First-principles data

LaC6N9 (Cmcm), (001) surface, ending in N over 2 C | r2SCAN meta-GGA | shift of the outer N atoms toward the vacuum, relative to the slab midplane: -0.37 angstrom
antiferroelectric sodium cyanide(010) slab, NaCN-terminated, with NaCN beneath | r2SCAN meta-GGA | shift of the outer Na atoms toward the vacuum, relative to the slab midplane: -0.07 angstrom | shift of the outer C atoms toward the vacuum, relative to the slab midplane: 0.12 angstrom | shift of the outer N atoms toward the vacuum, relative to the slab midplane: -0.05 angstrom
tetragonal yttrium rhodium germanide YRh₂Ge₂(001) slab (I4/mmm), terminated by half a plane of Y, with Ge beneath | r2SCAN meta-GGA | shift of the outer Y atoms toward the vacuum, relative to the slab midplane: -0.54 angstrom
triclinic Ge₂O₃F₂(110) slab (P1̄), terminated by half a plane of F, with GeF beneath | r2SCAN meta-GGA | shift of the outer F atoms toward the vacuum, relative to the slab midplane: 0.82 angstrom
orthorhombic bismuth molybdenum oxide Bi₂MoO₆(100) slab (Pca2₁), O-terminated, with half a plane of O, Mo, 2 Bi, half a plane of O and 3 O beneath | r2SCAN meta-GGA | shift of the outer O atoms toward the vacuum, relative to the slab midplane: -0.30 angstrom
rhombohedral titanium aluminum nitride Ti₂AlN(101̄4) slab (R3̄m), Ti-terminated, with AlN beneath | r2SCAN meta-GGA | shift of the outer Ti atoms toward the vacuum, relative to the slab midplane: -0.08 angstrom
tetragonal Ti₂Cu₃ intermetallic (P4/nmm), (101) slab, TiCu-terminated, with TiCu and 2 Cu beneath | r2SCAN meta-GGA | shift of the outer Ti atoms toward the vacuum, relative to the slab midplane: -0.14 angstrom | shift of the outer Cu atoms toward the vacuum, relative to the slab midplane: -0.16 angstrom
C2H4CuN8O2 (P-1), (10-1) surface, ending in H over N | r2SCAN+rVV10 | shift of the outer H atoms toward the vacuum, relative to the slab midplane: -0.51 angstrom
SmCuSi (P63/mmc), (0001) surface, ending in half a plane of Sm over CuSi | r2SCAN meta-GGA | shift of the outer Sm atoms toward the vacuum, relative to the slab midplane: -0.36 angstrom
Y2Rh3Ge5 (Ibam), (010) surface, ending in Ge over Rh | r2SCAN meta-GGA | shift of the outer Ge atoms toward the vacuum, relative to the slab midplane: -0.31 angstrom
Sr2CaBN3 (P4/mmm), (110) surface, ending in Sr2CaBN3 over Sr2CaBN3 | r2SCAN meta-GGA | shift of the outer Ca atoms toward the vacuum, relative to the slab midplane: -0.32 angstrom | shift of the outer B atoms toward the vacuum, relative to the slab midplane: 0.03 angstrom | shift of the outer Sr atoms toward the vacuum, relative to the slab midplane: 0.09 angstrom
2H-CuFeO2 (P63/mmc), (11-20) surface, ending in CuFeO2 over CuFeO2 | r2SCAN+U | shift of the outer Cu atoms toward the vacuum, relative to the slab midplane: -0.15 angstrom | shift of the outer Fe atoms toward the vacuum, relative to the slab midplane: -0.19 angstrom | shift of the outer O atoms toward the vacuum, relative to the slab midplane: -0.02 angstrom
monoclinic europium aluminum phosphide Eu₃Al₂P₄(101) slab (C2/c), Al-terminated, with P beneath | r2SCAN meta-GGA | shift of the outer Al atoms toward the vacuum, relative to the slab midplane: -0.66 angstrom
orthorhombic zirconium cobalt phosphide ZrCoP(100) slab (Pnma), Zr-terminated, with Co beneath | r2SCAN meta-GGA | shift of the outer Zr atoms toward the vacuum, relative to the slab midplane: -0.21 angstrom
cubic zinc peroxide(100) slab, O-terminated, with Zn beneath | r2SCAN meta-GGA | shift of the outer O atoms toward the vacuum, relative to the slab midplane: 0.00 angstrom
tetragonal WNi₄ intermetallic (I4/m), (110) slab, Ni-terminated, with Ni and W beneath | r2SCAN meta-GGA | shift of the outer Ni atoms toward the vacuum, relative to the slab midplane: -0.11 angstrom
hexagonal strontium copper phosphide SrCuP(101̄2) slab (P6₃/mmc), CuP-terminated, with 2 Sr beneath | r2SCAN meta-GGA | shift of the outer Cu atoms toward the vacuum, relative to the slab midplane: -0.26 angstrom | shift of the outer P atoms toward the vacuum, relative to the slab midplane: -0.16 angstrom
monoclinic PZT 75/25(010) slab (Cm), terminated by half a plane of Pb₂Zr₂O₂, with O beneath | r2SCAN meta-GGA | shift of the outer Zr atoms toward the vacuum, relative to the slab midplane: -0.14 angstrom | shift of the outer O atoms toward the vacuum, relative to the slab midplane: 0.28 angstrom | shift of the outer Pb atoms toward the vacuum, relative to the slab midplane: -0.44 angstrom
DyCuSi (P63/mmc), (10-10) surface, ending in half a plane of Dy over CuSi | r2SCAN meta-GGA | shift of the outer Dy atoms toward the vacuum, relative to the slab midplane: -0.13 angstrom
MnInCr4S8 (F-43m), (110) surface, ending in half a plane of S over Cr, half a plane of S and MnInCr2S4 | r2SCAN meta-GGA | shift of the outer S atoms toward the vacuum, relative to the slab midplane: -0.11 angstrom
AlB2-type gadolinium diboride(101̄0) slab, terminated by half a plane of Gd, with B beneath | r2SCAN meta-GGA | shift of the outer Gd atoms toward the vacuum, relative to the slab midplane: 0.03 angstrom
hexagonal Bi₃TeO₉B(101̄0) slab (P6₃), terminated by 2 O, with O beneath | r2SCAN meta-GGA | shift of the outer O atoms toward the vacuum, relative to the slab midplane: -0.06 angstrom
tetragonal yttrium indium oxide Y₄In₂O(001) slab (I4/mmm), Y-terminated, with In beneath | r2SCAN meta-GGA | shift of the outer Y atoms toward the vacuum, relative to the slab midplane: -0.07 angstrom
α-Ti (P63/mmc), (0001) surface, ending in Ti over Ti | r2SCAN meta-GGA | shift of the outer Ti atoms toward the vacuum, relative to the slab midplane: -0.11 angstrom